Computed values

- Mn-doped InGaZnO4 (R3m, 11.1% of Ga sites substituted, 1.4×10²¹ cm⁻³), crystal with Ga and Zn in separate layers, periodic array of neutral dopants, at the undoped r2SCAN lattice, no spin-orbit coupling: LAK on r²SCAN geometries (remark: not checked against measurements; the valence band edge is ill-defined) calculated average energy of the spin-majority Mn d gap state, referenced to the valence-band maximum 0.080 eV, calculated minimum energy of the spin-majority Mn d level in the band gap, measured from the valence band maximum -0.06 eV, calculated upper edge of the majority-spin manganese d level in the band gap above the valence-band maximum 0.15 eV, fractional occupation of the majority-spin Mn d level within the gap 100 %, Mn contribution to the Mn d level within the band gap, majority-spin channel 46 %